Simulation summary

Measurements on KMnCl3 (β, Pnma) find an ordered moment of 3.78 μB (for Mn, spiral magnetic structure).
Task: estimate the r²SCAN result for KMnCl3 (P-1).
Answer: highest spin magnetic moment among all atomic sites 4.380 μ_B